Simulation summary

Formula	Case	Functional	Remark	Quadrupole coupling C_Q of ²H [MHz]	Field-gradient asymmetry η
amorphous In-Ga oxide (In:Ga = 1:5)	H atom (neighbours Ga at 1.54 Å (which has 3 O); nearest O at 2.38 and 2.45 Å) at interstitial H (charge -1; as H on metal; nearest metals Ga at 1.5 Å, In at 2.5 Å, Ga at 2.8 Å, Ga at 2.9 Å and Ga at 3.2 Å)	LAK on r2SCAN geometries	such values missed their lab check, which had only other elements; a learned potential made the glass; usually not the lowest form at this charge	0.083	0.13
amorphous GaZnO_x (Ga/Zn = 5/1)	H atom (neighbours Zn at 1.72 Å (which has 4 O), Ga at 1.79 Å (4 O); nearest O at 2.42 and 2.54 Å) at an O vacancy holding one H (charge -1; as H on metal; the missing O was bonded to 2 Ga and 1 Zn; nearest metals Ga at 1.6 Å, Ga at 1.6 Å, Zn at 2.3 Å, Ga at 2.9 Å and Ga at 3.1 Å)	LAK on r2SCAN geometries	such values missed their lab check, which had only other elements; a learned potential made the glass; metals trap two of the electrons	-0.039	0.43
amorphous In-Zn oxide (In:Zn = 5:1)	H atom (neighbours In at 1.82 Å (which has 4 O), In at 1.94 Å (3 O); nearest O at 2.54 and 2.71 Å) at an O vacancy holding two H (charge 0; as two H on metals; the missing O was bonded to 3 In; nearest metals In at 1.8 Å, In at 2.3 Å, In at 2.4 Å, In at 3.1 Å and In at 3.3 Å)	LAK on r2SCAN geometries	such values missed their lab check, which had only other elements; a learned potential made the glass	0.072	0.14
amorphous InZnO_x (In/Zn = 1/5)	H atom (of a hydroxyl; nearest O at 0.997 and 1.73 Å; its O has Zn at 1.99 Å (which has 4 O), Zn at 2.15 Å (4 O), Zn at 2.18 Å (5 O)) at interstitial H (charge +1; as a hydroxyl; nearest metals Zn at 2.2 Å, Zn at 2.4 Å, Zn at 2.6 Å, Zn at 2.7 Å and In at 2.8 Å)	LAK on r2SCAN geometries	such values missed their lab check, which had only other elements; a learned potential made the glass	0.202	0.04
amorphous InGaO_x (In/Ga = 2/1)	H atom (neighbours Ga at 1.69 Å (which has 4 O), In at 2.19 Å (5 O); nearest O at 2.38 and 2.42 Å) at interstitial H (charge -1; as H on metal; nearest metals Ga at 1.7 Å, In at 2.2 Å, In at 2.8 Å, Ga at 2.9 Å and Ga at 3.1 Å)	HSE06 on r2SCAN geometries	such values missed their lab check, which had only other elements; a learned potential made the glass; the structure isn't a minimum in HSE06; usually not the lowest form at this charge	0.063	0.14
non-crystalline In–Ga–Zn oxide with [In]:[Ga]:[Zn] = 2:1:1	H atom (of a hydroxyl; nearest O at 0.977 and 1.73 Å; its O has Ga at 1.91 Å (which has 5 O), Zn at 2.15 Å (4 O)) at interstitial H (charge -1; as a hydroxyl; nearest metals Ga at 2.4 Å, In at 2.5 Å, Ga at 2.7 Å, Zn at 2.7 Å and In at 2.7 Å)	HSE06 on r2SCAN geometries	such values missed their lab check, which had only other elements; a learned potential made the glass; metals trap two of the electrons, and in HSE06 such forms are almost never as stable as charge +1; includes a lasting rearrangement of the glass	0.242	0.07
amorphous In-Ga-Zn oxide (In:Ga:Zn = 1:1:2)	H atom (neighbours Zn at 1.63 Å (which has 3 O), In at 1.87 Å (5 O); nearest O at 2.48 and 2.49 Å) at interstitial H (charge -1; as H on metal; nearest metals Zn at 1.6 Å, In at 1.9 Å, Ga at 2.5 Å, Ga at 3.0 Å and Ga at 3.4 Å)	HSE06 on r2SCAN geometries	such values missed their lab check, which had only other elements; a learned potential made the glass; usually not the lowest form at this charge; includes a lasting rearrangement of the glass	0.074	0.25
non-crystalline In–Ga–Zn oxide with [In]:[Ga]:[Zn] = 3:2:1	H atom (neighbours Ga at 1.61 Å (which has 3 O), In at 2.07 Å (4 O); nearest O at 2.50 and 2.54 Å) at an O vacancy holding two H (charge 0; as two H on metals; the missing O was bonded to 1 In, 1 Ga and 1 Zn; nearest metals Ga at 1.8 Å, Zn at 1.9 Å, In at 2.2 Å, Ga at 3.2 Å and Ga at 3.5 Å)	r2SCAN meta-GGA	such values missed their lab check, which had only other elements; a learned potential made the glass	0.069	0.24
non-crystalline In–Ga–Zn oxide with [In]:[Ga]:[Zn] = 1:3:6	H atom (of a hydroxyl; nearest O at 0.980 and 1.89 Å; its O has Ga at 1.92 Å (which has 4 O), Zn at 1.98 Å (4 O)) at interstitial H (charge -1; as a hydroxyl; nearest metals Zn at 2.4 Å, Ga at 2.4 Å, Ga at 2.6 Å, Ga at 2.8 Å and Zn at 3.1 Å)	LAK on r2SCAN geometries	such values missed their lab check, which had only other elements; a learned potential made the glass; metals trap two of the electrons, and in HSE06 such forms are almost never as stable as charge +1	0.246	0.07
amorphous InGaZnO4	H atom (neighbours In at 1.73 Å (which has 3 O), In at 2.08 Å (5 O); nearest O at 2.40 and 2.80 Å) at an O vacancy with one H 3.5 Å away (charge -1; as H on metal; the missing O was bonded to 3 In and 1 Zn; the metals nearest to the vacant site are Zn at 1.5 Å, Zn at 1.7 Å, Zn at 1.8 Å, Zn at 2.4 Å and Zn at 3.2 Å)	HSE06 on r2SCAN geometries	such values missed their lab check, which had only other elements; a learned potential made the glass; metals trap two of the electrons, and in HSE06 such forms are almost never as stable as charge +1; includes a lasting rearrangement of the glass	0.076	0.08
amorphous In-Zn oxide (In:Zn = 1:3)	H atom (neighbours Zn at 1.59 Å (which has 3 O), Zn at 1.68 Å (3 O), In at 2.40 Å (4 O); nearest O at 2.49 and 2.56 Å) at an O vacancy holding one H (charge -1; as H on metal; the missing O was bonded to 1 In and 3 Zn; nearest metals In at 1.7 Å, Zn at 1.9 Å, Zn at 2.0 Å, Zn at 2.2 Å and Zn at 3.1 Å)	LAK on r2SCAN geometries	such values missed their lab check, which had only other elements; a learned potential made the glass; it may ionize in a larger cell; metals trap two of the electrons, and in HSE06 such forms are almost never as stable as charge +1	0.095	0.20
non-crystalline In–Ga–Zn oxide with [In]:[Ga]:[Zn] = 4:1:1	H atom (of a hydroxyl; nearest O at 0.965 and 2.40 Å; its O has In at 2.28 Å (which has 6 O), In at 2.41 Å (6 O), In at 2.48 Å (6 O)) at interstitial H (charge +1; as a hydroxyl; nearest metals In at 2.7 Å, Zn at 2.7 Å, Zn at 2.8 Å, In at 2.8 Å and In at 2.9 Å)	HSE06 on r2SCAN geometries	such values missed their lab check, which had only other elements; a learned potential made the glass	0.311	0.04
amorphous In-Ga-Zn oxide (In:Ga:Zn = 1:2:1)	H atom (neighbours In at 1.76 Å (which has 5 O), Ga at 2.06 Å (4 O); nearest O at 2.41 and 2.58 Å) at an O vacancy with two H 2.2 and 4.7 Å away (charge +2; as one H on metal and a hydroxyl; the missing O was bonded to 2 In, 1 Ga and 1 Zn; the metals nearest to the vacant site are Zn at 2.0 Å, Ga at 2.1 Å, In at 2.5 Å, In at 2.9 Å and Ga at 3.2 Å)	LAK on r2SCAN geometries	such values missed their lab check, which had only other elements; a learned potential made the glass	0.050	0.39
non-crystalline In–Ga–Zn oxide with [In]:[Ga]:[Zn] = 2:1:3	H atom (neighbours In at 1.79 Å (which has 4 O), Zn at 1.84 Å (3 O); nearest O at 2.52 and 2.52 Å) at an O vacancy holding one H (charge -1; as H on metal; the missing O was bonded to 2 In and 2 Zn; nearest metals Zn at 1.7 Å, In at 1.8 Å, Zn at 2.0 Å, In at 2.4 Å and In at 3.5 Å)	LAK on r2SCAN geometries	such values missed their lab check, which had only other elements; a learned potential made the glass; it may ionize in a larger cell; metals trap two of the electrons, and in HSE06 such forms are almost never as stable as charge +1	0.058	0.45
amorphous In-Ga-Zn oxide (In:Ga:Zn = 2:1:2)	H atom (neighbours In at 1.80 Å (which has 5 O), In at 1.96 Å (5 O); nearest O at 2.47 and 2.48 Å) at an O vacancy with one H 3.5 Å away (charge -1; as H on metal; the missing O was bonded to 2 In and 1 Zn; the metals nearest to the vacant site are In at 1.6 Å, Zn at 1.7 Å, Zn at 1.8 Å, In at 3.6 Å and Zn at 4.0 Å)	r2SCAN meta-GGA	such values missed their lab check, which had only other elements; a learned potential made the glass; metals trap two of the electrons, and in HSE06 such forms are almost never as stable as charge +1	0.077	0.02
non-crystalline In–Ga–Zn oxide with [In]:[Ga]:[Zn] = 1:1:4	H atom (neighbours Ga at 1.61 Å (which has 3 O), Zn at 1.80 Å (3 O); nearest O at 2.78 and 2.81 Å) at an O vacancy holding one H (charge -1; as H on metal; the missing O was bonded to 1 In, 1 Ga and 2 Zn; nearest metals Ga at 1.9 Å, Zn at 2.1 Å, In at 2.4 Å, Zn at 2.6 Å and In at 3.3 Å)	LAK on r2SCAN geometries	such values missed their lab check, which had only other elements; a learned potential made the glass; it may ionize in a larger cell; metals trap two of the electrons, and in HSE06 such forms are almost never as stable as charge +1	0.072	0.33
amorphous Ga-Zn oxide (Ga:Zn = 1:2)	H atom (neighbours Ga at 1.57 Å (which has 3 O); nearest O at 2.80 and 2.81 Å) at interstitial H (charge -1; as H on metal; nearest metals Ga at 1.6 Å, Zn at 2.9 Å, Zn at 3.1 Å, Ga at 3.2 Å and Zn at 3.4 Å)	HSE06 on r2SCAN geometries	such values missed their lab check, which had only other elements; a learned potential made the glass; usually not the lowest form at this charge	0.073	0.03
amorphous InZnO_x (In/Zn = 2/1)	H atom (of a hydroxyl; nearest O at 0.979 and 1.96 Å; its O has Zn at 2.12 Å (which has 4 O), In at 2.17 Å (6 O), In at 2.30 Å (6 O)) at interstitial H (charge -1; as a hydroxyl; nearest metals Zn at 2.5 Å, In at 2.5 Å, Zn at 2.5 Å, In at 2.9 Å and Zn at 3.1 Å)	LAK on r2SCAN geometries	such values missed their lab check, which had only other elements; a learned potential made the glass; it may ionize in a larger cell; metals trap two of the electrons, and in HSE06 such forms are almost never as stable as charge +1	0.254	0.05
non-crystalline In–Ga–Zn oxide with [In]:[Ga]:[Zn] = 3:1:2	H atom (neighbours Zn at 1.64 Å (which has 3 O), Zn at 1.79 Å (4 O); nearest O at 2.77 and 2.79 Å) at interstitial H (charge -1; as H on metal; nearest metals Zn at 1.6 Å, Zn at 1.8 Å, Zn at 3.0 Å, Zn at 3.6 Å and Ga at 3.7 Å)	HSE06 on r2SCAN geometries	such values missed their lab check, which had only other elements; a learned potential made the glass; usually not the lowest form at this charge; includes a lasting rearrangement of the glass	0.063	0.29
amorphous InGaO_x (In/Ga = 3/1)	H atom (of a hydroxyl; nearest O at 0.971 and 2.57 Å; its O has In at 2.18 Å (which has 6 O), In at 2.20 Å (5 O), In at 2.33 Å (6 O)) at interstitial H (charge +1; as a hydroxyl; nearest metals In at 2.7 Å, In at 2.7 Å, In at 2.8 Å, Ga at 3.1 Å and In at 3.5 Å)	LAK on r2SCAN geometries	such values missed their lab check, which had only other elements; a learned potential made the glass	0.286	0.02
non-crystalline In–Ga–Zn oxide with [In]:[Ga]:[Zn] = 1:4:1	H atom (of a hydroxyl; nearest O at 1.005 and 1.58 Å; its O has Zn at 1.90 Å (which has 4 O), Zn at 1.95 Å (4 O), Ga at 2.26 Å (5 O)) at interstitial H (charge +1; as a hydroxyl; nearest metals Ga at 2.3 Å, Zn at 2.4 Å, Zn at 2.4 Å, Ga at 2.7 Å and Ga at 3.0 Å)	LAK on r2SCAN geometries	such values missed their lab check, which had only other elements; a learned potential made the glass	0.175	0.06
amorphous Ga-Zn oxide (Ga:Zn = 1:5)	H atom (of a hydroxyl; nearest O at 0.991 and 1.76 Å; its O has Ga at 1.90 Å (which has 4 O), Zn at 2.19 Å (4 O), Zn at 2.41 Å (4 O)) at interstitial H (charge +1; as a hydroxyl; nearest metals Zn at 2.4 Å, Ga at 2.5 Å, Zn at 2.6 Å, Zn at 2.6 Å and Zn at 2.8 Å)	HSE06 on r2SCAN geometries	such values missed their lab check, which had only other elements; a learned potential made the glass; includes a lasting rearrangement of the glass	0.220	0.00
amorphous GaZnO_x (Ga/Zn = 2/1)	H atom (neighbours Ga at 1.56 Å (which has 3 O); nearest O at 2.66 and 2.70 Å) at an O vacancy holding one H (charge +1; as H on metal; the missing O was bonded to 3 Ga; nearest metals Ga at 1.6 Å, Ga at 2.7 Å, Ga at 3.2 Å, Ga at 3.4 Å and Zn at 3.4 Å)	r2SCAN meta-GGA	such values missed their lab check, which had only other elements; a learned potential made the glass	0.072	0.09
non-crystalline In–Ga–Zn oxide with [In]:[Ga]:[Zn] = 1:3:2	H atom (neighbours Ga at 1.57 Å (which has 3 O), Zn at 1.93 Å (4 O); nearest O at 2.50 and 2.62 Å; H at 2.03 Å) at an O vacancy holding two H (charge 0; as two H on metals; the missing O was bonded to 2 Ga and 2 Zn; nearest metals Zn at 1.9 Å, Ga at 2.0 Å, Ga at 2.1 Å, Zn at 2.4 Å and Zn at 3.4 Å)	r2SCAN meta-GGA	such values missed their lab check, which had only other elements; a learned potential made the glass	0.087	0.09